compound	symmetry	system	functional	remark	result
bare bixbyite Y2O3(111)	-	ligand transfer O* + SiF4 → O-SiF3* + F*, which hands F to a top Y atom (originally bonded to 5 O), 1.94 nm² cell	r²SCAN+rVV10	not checked against measurements; the ligand ends on another atom	reaction energy referenced to the separated reactants -2.87 eV
amorphous phase of In-Ga-Zn-O with 2:1:1 cation stoichiometry	-	In atom (neighbours O at 2.09, 2.13, 2.15, 2.19 and 2.22 Å; H at 1.83 Å; nearest metal Zn at 2.85 Å; 1.83 Å from the defect) at interstitial H (charge -1; as H on metal; nearest metals In at 1.8 Å, In at 1.9 Å, Zn at 2.7 Å, Zn at 3.0 Å and In at 3.2 Å)	r²SCAN	such values missed their lab check, which had only other elements; a learned potential made the glass; usually not the lowest form at this charge	¹¹⁵In C_Q 182 MHz; asymmetry parameter η of the electric field gradient tensor 0.30
bare Mo(110)	-	band of the in-plane vibration of H bonded to three Mo (mixed with the up-and-down vibration of H bonded to three Mo; the 3rd highest in wavenumber of 3 such; 2 modes per cell) at the reacting site after the step SiH3* → SiH2* + H* (earlier: SiH4 dissociates at its bond to H), 1.1 nm² cell	r²SCAN+rVV10	not checked against measurements; the product may have lower forms	IR band intensity per simulation cell (electric field along the surface normal) 0.3 km/mol
gallium on the silicon site near the interface of Si3N4 on polar-face GaN	-	0.8 Å into the amorphous Si3N4 from interface 2, the N face, (000-1), of GaN against Si3N4, at a site bonded to 4 N	r²SCAN	one site in one model; shallow levels aren't counted	stable charge from the valence band maximum to the conduction band minimum of GaN -1 e
CdTe (F-43m) with Br replacing 3.12% of the Te atoms (4.5×10²⁰ cm⁻³)	-	neutral dopants in a periodic supercell, lattice constants fixed at the undoped r2SCAN+rVV10 values, without SOC	r²SCAN	the same calculation in HSE06 missed its lab check	theoretical carrier-induced bandgap shift at matched electron density (undoped host, uniform neutralising background) -0.011 eV
the aqueous equilibrium [Hf(OH)4(H2O)2] + C6H5NO2 ⇌ [Hf(C6H4NO2)(OH)3(H2O)2] + H2O	-	ligand, in any protonation state: picolinate	PBE0-D3(BJ)/SMD//B3LYP-D4 with no outer waters	not checked against measurements, and ωB97M-V/SMD's mean absolute error on binding constants is 9.3 log units	log10(K_eq) at T = 25 °C 5.1
*RhCl(CO)2 → *Rh(CO)2 + *Cl over Rh(100)	-	-	rev-vdW-DF2	this method missed its lab check; it probably has a faster way to split	E_a from the adsorbed reactant 0.09 eV; TS energy vs. gas-phase reactant -3.93 eV
a-In-Ga-O (cation ratio In:Ga = 2:1)	-	Ga atom (bonded to 4 O; 2.51 Å from the defect) at interstitial H (charge -1; as H on metal; nearest metals Ga at 1.8 Å, In at 1.9 Å, Ga at 2.5 Å, Ga at 2.9 Å and Ga at 3.1 Å)	r²SCAN	such values missed their lab check; a learned potential made the glass; usually not the lowest form at this charge	C_Q(⁷¹Ga) -10.6 MHz; asymmetry parameter η of the electric field gradient tensor 0.23
InAlP2 in the P-4m2 structure with 3.12% substitution of Al by Si (3.4×10²⁰ cm⁻³)	-	ordered alloy supercell, periodic charge-neutral doping, pristine r2SCAN lattice constants, SOC not included	TASK on r²SCAN geometries	not checked against measurements	doped-to-undoped band velocity ratio at the Fermi surface, corrected for supercell band folding 0.93; unfolded spectral weight at the Fermi level 87 %; Si band character at E_F 4.4 %; fraction of the band on the replaced host atom prior to doping, at the Fermi surface 0.6 %
C on Si's site near the interface of nitrided SiO2 on the polar faces of 4H-SiC	-	1.1 Å into the 4H-SiC from interface 2, the C face, (000-1), of 4H-SiC against nitrided SiO2, at a site bonded to 2 C + 2 N	r²SCAN	one site in one model; one charge is only metastable; the same calculation in HSE06 missed its lab check	defect level (-2/-3) above E_V of 4H-SiC 3.49 eV
bare β-Ga2O3(010)	-	surface Ga atom (bonded to 3 O, and to Cl of the adsorbate; 0.1 Å below the adsorbate-free surface's top heavy atom) beside reacted Cl2 (split into Cl (on O) and Cl (on Ga)), coverage 0.73 per nm²	r²SCAN+rVV10	the surface is metastable, as it has a lower form; other products may be lower	shortest Ga-O bond distance 1.75 angstrom; d_max(Ga–O) 1.87 angstrom; length of the Ga-Cl bond to the adsorbed species 2.43 angstrom
4H-SiC	P63mc	S on C's site next to vanadium (V, which isn't a vacancy) on Si's site, 4H polytype, charge +1, spin 1, on the quasi-cubic site of C and the quasi-cubic site of Si, about C3v symmetry, nucleus: Si with 4 C at 1.84 to 1.90 Å, 3.16 Å from the atom with the most spin, mean of 6 alike	r²SCAN on HSE06 geometries	-	site spin magnetisation (Voronoi-cell integration) 0.007 electrons
Ge(001)-(2×1)-H surface	-	reaction GeH2(g) + H* → GeH3* (insertion in a surface bond) at a surface Sn atom next to Ge, in-plane supercell area 2.56 nm²	rev-vdW-DF2//r²SCAN+rVV10	not checked against measurements	adsorption energy before reaction (negative if bound) -0.99 eV; energy of reaction, from isolated reactants to product -2.23 eV
amorphous In-Ga-Zn oxide (In:Ga:Zn = 10:1:1)	-	O atom (bonded to 3 In and 1 Ga; 2.64 Å from the defect) at an O vacancy holding one H (charge +1; as H on metal; the missing O was bonded to 3 In and 1 Ga; nearest metals Ga at 1.8 Å, In at 2.2 Å, In at 2.5 Å, In at 2.8 Å and In at 3.6 Å)	HSE06 on r²SCAN geometries	such values missed their lab check; a learned potential made the glass; the structure isn't a minimum in HSE06	C_Q (e²qQ/h) of ¹⁷O -2.24 MHz
SiHCl2 adsorbed on Si-terminated NbSi2(10-12) precovered with 11.7 F per nm²	-	slab cell with a surface area of 1.53 nm²	rev-vdW-DF2	the surface itself rearranges; the layer has a lower arrangement that the search missed; may include a further rebuilding of the surface	net atoms-in-molecules (AIM) charge of the adsorbate -0.11 e; work function change upon adsorption, ΔΦ 0.07 eV; maximum harmonic vibrational wavenumber of the adsorbate 2178 cm-1
α-cristobalite SiO2 (101) with silanol number α_OH = 4.9 nm⁻² (single silanols)	-	C atom (in a molecule with no bond to the surface; bonded to H and 2 C; one of 2 alike) of intact adsorbed Ni(acac)2, at a coverage of 0.61/nm²	r²SCAN ΔSCF on r²SCAN+rVV10 geometries	its lab check passed, but had no case like this	C 1s binding energy (referenced to the vacuum level of the adsorbate-free surface, calibrated to one measured line) 289.92 eV
adsorbate-free Pt(111)	-	surface Pt atom (bonded to 9 Pt, and to N of the adsorbate; level with the adsorbate-free surface's top heavy atom; one of 3 alike) beside the adsorbed product of the step N2H4 → NHNH2* + H* (N2H4 dissociates at a bond to H), at a coverage of 0.94/nm²	r²SCAN ΔSCF on r²SCAN+rVV10 geometries	the program warned about the relaxation's electronic state; the product may have lower forms	Pt 4f7/2 core-level binding energy (CLBE, Fermi-level reference, aligned to one measured peak) 71.37 eV; Pt 4f7/2 BE shift from the substrate signal 0.31 eV; initial-state Pt 4f7/2 chemical shift referenced to the substrate signal 0.14 eV; Pt 4f7/2 XPS shift due to final-state effects, measured from the substrate's own peak 0.17 eV
tungsten diselenide (WSe2)	-	struck Se lattice atom, 2H phase, CN = 3 (W), 150-atom supercell, T = 0 K, r2SCAN+rVV10 lattice parameters, v₀ ∥ [-1 0.24 0.76 0.03], 38° from a bond axis, miss distance 1.0 Å to the Se atom 3.1 Å ahead	r²SCAN molecular dynamics	not checked against measurements; from the kinematics of one head-on collision with a free atom	kinematic threshold energy E_th of incident H ions for any lasting lattice damage 522 eV; kinematic threshold energy E_th of incident He ions for any lasting lattice damage 142 eV; kinematic threshold energy E_th of incident B ions for any lasting lattice damage 61.4 eV; kinematic threshold energy E_th of incident F ions for any lasting lattice damage 41.6 eV; kinematic threshold energy E_th of incident Ar ions for any lasting lattice damage 29.1 eV; kinematic threshold energy E_th of incident As ions for any lasting lattice damage 26.0 eV
amorphous phase of In-Ga-Zn-O with 3:1:1 cation stoichiometry	-	In atom (with a share of the trapped electrons; neighbours O at 2.03, 2.10, 2.26 and 2.52 Å; nearest metal In at 2.85 Å; 1.89 Å from the defect) at an O vacancy (charge 0; the missing O was bonded to 4 In; nearest metals In at 1.8 Å, In at 1.9 Å, In at 2.3 Å, In at 2.8 Å and Zn at 3.8 Å)	r²SCAN	not checked against measurements; a learned potential made the glass; the structure isn't a minimum in HSE06; includes a lasting rearrangement of the glass; with the core hole its sign may differ	In 1s BE shift (initial state only) vs. mean In BE of the defect-free film 0.32 eV; initial-state contribution to the In 1s binding energy shift, referenced to the same atom with no defect present 0.07 eV
In dangling bond (backed by two As and two O) with added OH near the interface of Al2O3 on In-terminated InAs(001)	-	1.0 Å inside InAs from interface 1, the cation-terminated top InAs (001) surface capped by Al2O3	HISS	one site in one model; the site was built around H, so may be tight; a lower structure may be missing; the passivant also bonds to other atoms; not checked against measurements	ΔE of passivation with O2 and H2 molecular references at E_F = E_midgap(InAs), negative = exothermic -1.69 eV; passivation energy E_pass (H2O in, 1/2 H2 out, negative = exothermic) at midgap Fermi level of InAs 1.06 eV
reaction Ru(Me-amd)2(CO)2* → Ru(CH3NC(CH3)NCH2)(Me-amd)(CO)2* + H* on Ru(0001) precovered with 15.7 Zn per nm²	-	1.59 nm² cell, Me-amd: N,N'-dimethylacetamidinate	harmonic transition-state theory on RPBE//rev-vdW-DF2	may be too fast, as any rise to the separated fragments isn't counted	log10 of the reactive uptake coefficient per gas-surface collision at T = 300 °C -21.3
magnesium oxide (MgO)	Fm-3m, no. 225	pair made of a substitutional B impurity at the Mg site and a substitutional B impurity at the Mg site, charge 0, atom: B with 3 O at 1.49 to 1.62 Å, 1 B at 1.61 Å and 3 Mg at 2.47 to 2.51 Å, part of the defect	r²SCAN	leaves out electrons in basins with no nucleus	net Bader charge on B in the ground state 1.73 e
amorphous InGaZnO4 generated with a cooling rate of 3 K/ps	-	mean spectrum of 64 random O atoms, 1 eV-broadened spectrum of the pristine material, energy-calibrated to the exp. ZnO peak	r²SCAN with a full core hole	not checked against measurements; a learned potential made the glass	X-ray absorption cross section at the single peak of the oxygen K edge 0.97 Mb
monoclinic (P21/c) HfO2 with Mg on 6.25% of the cation sites and Mo on 6.25% of the cation sites	-	stress-free, one quasi-random Hf28Mg2Mo2O64 cell	HSE06	not checked against measurements	shortest axis of the pseudocubic unit cell 5.108 angstrom; pseudocubic lattice parameter b_pc, with a_pc ≤ b_pc ≤ c_pc 5.149 angstrom; max(a_pc, b_pc, c_pc) 5.295 angstrom